zinc-blende GaN(110) surface, 4.8 Å slab by PET-OMAD-S (machine-learned potential) -> E_surf 2.0 J/m²
NiAl2 [Immm] by DFT (PBE) -> cell length a 3.164 Å, cell length b 3.217 Å, c 7.975 Å, ρ 4.609 g/cm^3, mean distance to the closest neighbouring atom 2.550 Å, minimum interatomic distance 2.532 Å